Computed values

Task: estimate the r2SCAN meta-GGA result for the (331) surface plane of cubic Ca₆ClNSn₂ (Fm3̄m, No. 225).
Answer: γ_surf 0.8 J/m²